lone gold atom on a free-standing one-layer 1T-HfSe2 membrane with one missing Se atom in the top face (adsorbed from above) was studied in r²SCAN+rVV10, where its Bader partial charge of gold equals -0.66 e and its r_min(Au–Hf) equals 2.80 Å.

Within r²SCAN, gold diffusion by exchange with a vacancy in tetragonal copper dialuminide in I4/mcm, no. 140 (substituting for Al, as a complex with a vacant Al site) is found to have a Q_Bader(Au), lowest-energy state of -1.44 e, an Au magnetic moment in the lowest-energy configuration of 0.0 Bohr magnetons, a ΔV_rel (ground state) of -2.7 Å³, a d_min(Au-Al) in the lowest-energy configuration of 2.58 Å and a d_min(Au-Cu) in the lowest-energy configuration of 2.66 Å.

Within r²SCAN, gold replacing platinum at the intrinsic stacking fault on the (111) plane in cubic platinum in Fm-3m, no. 225 is found to have a Bader charge of Au at the site nearest the fault plane of 0.03 e, a dNN(Au), site closest to fault plane of 2.81 Å, a QTAIM charge of Au at a site remote from the fault of 0.04 e, a shortest interatomic distance to Au at a site far from the fault of 2.802 Å and a relaxation volume far from the fault of 2.0 Å³.

one Au atom on free-standing monolayer 1H-MoS2 with three empty S columns about one ring (where it lands) was studied in r²SCAN+rVV10, where its Bader partial charge of gold equals -0.33 e, its Hirshfeld magnetic moment of Au equals 0.04 Bohr magnetons, its spin moment of the whole cell (N↑ − N↓) equals 1 Bohr magnetons and its r_min(Au–Mo) equals 2.65 Å.

Within r²SCAN, Au migration by the vacancy mechanism in MoSi2 in I4/mmm (on Mo's site, paired with a vacancy of Mo) is found to have a net Bader charge of the Au atom in the transition state of -1.03 e, a m_Au at the TS of 0.0 Bohr magnetons, a relaxation volume at the saddle point of 14.8 Å³, a shortest Au-Si interatomic distance at the saddle point of 2.54 Å and a shortest Au-Mo interatomic distance at the saddle point of 2.98 Å.

one Au atom on free-standing graphene with a four-atom vacancy (one C plus its three nearest neighbours removed) whose 6 rim atoms each carry one H (adsorbed state, relaxed) was studied in r²SCAN+rVV10, where its Bader partial charge of gold equals -0.08 e, its Hirshfeld magnetic moment of Au equals 0.10 Bohr magnetons, its spin moment of the whole cell (N↑ − N↓) equals 1 Bohr magnetons and its r_min(Au–C) equals 2.09 Å.

Cleavage along a (111) plane doped with Au at Al sites in cubic aluminium in Fm-3m, no. 225 (1 Au per 4 primitive in-plane unit cells (planar density 3.63 × 10¹⁴ cm⁻²), electrically neutral cell, fracture plane between layers 2.30 Å apart, Au inside the crystal before fracture) was studied in r²SCAN, where its partial charge on gold from Bader analysis equals -2.32 e, its shortest gold-aluminum distance equals 2.824 Å and its elongation along the sheet normal equals 0.01 Å.

Within r²SCAN, a single interstitial Au atom in a-Ta36Si14N50 (relaxation started from the biggest holes in the network, averaged over sites) (remark: a learned potential made the glass) is found to have a QB(Au), relaxed site of -0.51 e, a Bader volume of Au at its equilibrium site of 20.5 Å³, a local moment on the Au atom at its resting site of 0.0 Bohr magnetons and a distance from Au to its nearest neighbor at rest of 2.21 Å.

an extra Au atom in amorphous Ta50Si20N30 (relaxed from the largest voids, mean over sites) was studied in r²SCAN (remark: a learned potential made the glass), where its Bader charge of Au at the transition state of the easiest hop equals -1.28 e, its V_Bader(Au) at the lowest-barrier saddle point equals 21.7 Å³, its atomic magnetic moment of Au at the saddle of the minimum-barrier hop equals 0.0 Bohr magnetons and its nearest-neighbor distance of Au at the saddle point of the lowest-barrier hop equals 2.40 Å.

Within r²SCAN (VASP), gold interstitial at an intrinsic-type stacking fault with (111) fault plane in cubic germanium in Fd-3m, no. 227 (q = +1) is found to have a Bader charge of Au at the lowest-energy site in the fault of -0.5 e, a distance from Au to its nearest Ge neighbour at the most energetically favourable site in the fault of 2.540 Å, a QTAIM charge of Au at a site remote from the fault of -0.4 e and a distance from Au to its nearest Ge neighbor in the bulk-like region far from the fault of 2.548 Å.

Within r²SCAN, gold substituting for hafnium in monoclinic hafnium zirconate in Pc, no. 7 (polar orthorhombic phase, Hf and Zr in alternate (001) planes, charge -1, atom: Au with 4 O at 2.00 to 2.08 Å, part of the defect) is found to have a QTAIM atomic charge of Au in the ground state of 1.17 e.

a single interstitial Au atom in a-Ti42Si8N50 (relaxation started from the biggest holes in the network, averaged over sites) was studied in r²SCAN (remark: a learned potential made the glass), where its Bader charge of Au at the transition state of the easiest hop equals -0.75 e, its V_Bader(Au) at the lowest-barrier saddle point equals 26.3 Å³, its atomic magnetic moment of Au at the saddle of the minimum-barrier hop equals 0.0 Bohr magnetons and its nearest-neighbor distance of Au at the saddle point of the lowest-barrier hop equals 2.31 Å.

Within r²SCAN+rVV10, Au adatom on free-standing h-BN monolayer with one 90°-rotated bond (Stone-Wales defect) (adsorbed from above) (remark: the atom heals the defect) is found to have a Bader partial charge of gold of -0.32 e, a Hirshfeld magnetic moment of Au of 0.55 Bohr magnetons, a spin moment of the whole cell (N↑ − N↓) of 1 Bohr magnetons and a r_min(Au–B) of 2.18 Å.

Gold diffusion by exchange with a vacancy in hexagonal tantalum disilicide in P6222, no. 180 (substituting for Ta, as a complex with a vacant Ta site) was studied in r²SCAN, where its net Bader charge of the Au atom in the transition state equals -1.35 e, its m_Au at the TS equals 0.0 Bohr magnetons, its relaxation volume at the saddle point equals 11.7 Å³, its shortest Au-Si interatomic distance at the saddle point equals 2.32 Å and its shortest Au-Ta interatomic distance at the saddle point equals 2.93 Å.

Within r²SCAN, Au substituting for Ag at the unstable stacking fault for 1/6[11-2] slip on (111) in cubic metallic silver in Fm-3m, no. 225 is found to have a Bader charge of Au at the site nearest the fault plane of -0.37 e, a dNN(Au), site closest to fault plane of 2.841 Å, a QTAIM charge of Au at a site remote from the fault of -0.37 e, a shortest interatomic distance to Au at a site far from the fault of 2.905 Å and a relaxation volume far from the fault of 0.2 Å³.

Gold substituting for aluminum in alpha-aluminum(III) oxide in R-3c, no. 167 (charge +2, atom: Au with 6 O at 1.98 to 2.00 Å, part of the defect) was studied in r²SCAN, where its QTAIM atomic charge of Au in the ground state equals 1.59 e.

Au on Si's site in TiSi2 in Fddd was studied in r²SCAN, where its partial charge on gold from Bader analysis equals -1.14 e, its μ(Au) equals 0.0 Bohr magnetons, its relaxation volume equals 8.6 Å³, its shortest gold-silicon distance equals 2.58 Å and its shortest gold-titanium distance equals 2.66 Å.

Within r²SCAN, Au on Pd's site in amorphous Pd78Cu6Si16 (mean over sites) (remark: a learned potential made the glass) is found to have a Bader partial charge of gold of -0.33 e, a V_Bader(Au) of 18.1 Å³, an Au magmom of 0.0 Bohr magnetons and a first-neighbour distance of the Au atom of 2.53 Å.

Within r²SCAN, Au solute atom at an Cu lattice site, coherent TB on (111), in cubic copper in Fm-3m, no. 225 is found to have a Bader charge of Au at the site nearest the fault plane of -0.58 e, a dNN(Au), site closest to fault plane of 2.588 Å, a QTAIM charge of Au at a site remote from the fault of -0.58 e, a shortest interatomic distance to Au at a site far from the fault of 2.588 Å and a relaxation volume far from the fault of 7.0 Å³.

Gold substituting for nitrogen in trigonal tantalum heminitride in P-31m, no. 162 (energetically preferred site among the inequivalent ones) was studied in r²SCAN, where its partial charge on gold from Bader analysis equals -1.78 e, its μ(Au) equals 0.0 Bohr magnetons, its relaxation volume equals 23.6 Å³, its shortest gold-tantalum distance equals 2.51 Å and its shortest gold-nitrogen distance equals 3.16 Å.